Computed values

reaction Mo(CH2CHCH2)Cp(CO)2* → Mo(cyclo[CCHCHCHCH])(CH2CHCH2)(CO)2* + H* on Mo(111) / harmonic transition-state theory on rev-vdW-DF2 (remark: this method missed its lab check on barriers) / decadic logarithm of the forward rate coefficient in s⁻¹ at 200 °C 9.4 / decadic logarithm of the forward rate coefficient in s⁻¹ at 300 °C 10.3 / decadic logarithm of the forward rate coefficient in s⁻¹ at 400 °C 11.0 / log₁₀(k_−1/s⁻¹), reverse step, per site with θ = 1 for each reacting adsorbate, T = 300 °C -0.6 / log10 of the reaction probability per incident gas molecule at 300 °C 0.0